Computed values

r2SCAN with HSE06 band edges gives the AlGaAs₂(110)/Ag interface (remark: this method failed a lab check: a barrier's change between two contacts on one III–V crystal; this method failed a lab check: a barrier's change between two nitrides or other such compounds on Si or Ge) a Schottky barrier Φ_n of 0.99 eV and a Schottky barrier Φ_p of 0.75 eV.

r2SCAN+rVV10 with HSE06 band edges predicts that monolayer MoTe2 on Y(10-10) (remark: the sheet didn't stay whole; this method failed a lab check: a barrier's change between two contacts, against spectra) has a Schottky barrier Φ_n of 0.752 eV and a Schottky barrier Φ_p of 0.624 eV.

r2SCAN with HSE06 band edges gives the Si(001)/Zr₂Ag interface (remark: this method failed its lab check) a Schottky barrier Φ_n of 0.26 eV and a Schottky barrier Φ_p of 0.86 eV.

r2SCAN with HSE06 band edges predicts that ScPd3 on Ge(111) (remark: this method failed its lab check) has a Schottky barrier Φ_n of 0.69 eV and a Schottky barrier Φ_p of -0.04 eV.

r2SCAN with HSE06 band edges gives the GaN(000-1)/IrGe interface (remark: this method failed its lab check) a Schottky barrier Φ_n of 0.68 eV and a Schottky barrier Φ_p of 2.48 eV.

r2SCAN with hybrid band edges gives a-BeO/GaAs (remark: a learned potential made the glass; this method failed its lab check) a CBO (BeO relative to GaAs) of 3.435 eV and a VBO (hole barrier) of 3.668 eV.

r2SCAN with HSE06 band edges gives the AlGaN₂(10-10)/Rh interface (remark: this method failed its lab check) a Schottky barrier Φ_n of 2.03 eV and a Schottky barrier Φ_p of 2.15 eV.

r2SCAN with HSE06 band edges predicts that the InAlP₂(001)/WB₂ interface (remark: this method failed its lab check) has a Schottky barrier Φ_n of 1.01 eV and a Schottky barrier Φ_p of 1.23 eV.

r2SCAN with HSE06 band edges predicts that the α-Ga₂O₃(0001)/AuAl₂ interface (remark: this method failed its lab check) has a Schottky barrier Φ_n of 0.04 eV and a Schottky barrier Φ_p of 4.58 eV.

r2SCAN+rVV10 with HSE06 band edges predicts that the Sn(100)/fluorite-type BaF₂(110) interface has a Schottky barrier Φ_n of 3.46 eV.

r2SCAN with HSE06 band edges predicts that the Ge(111)/TiCu₂Al interface (remark: this method failed its lab check) has a Schottky barrier Φ_n of 0.16 eV and a Schottky barrier Φ_p of 0.49 eV.

r2SCAN+rVV10 with HSE06 band edges predicts that cubic LaRu₂(100)/trigonal Sm₂O₂S(01-11) (remark: this method failed a lab check: a barrier's change between two metals on one substrate; 4f levels left out) has a Schottky barrier Φ_n of 1.21 eV and a Schottky barrier Φ_p of 2.72 eV.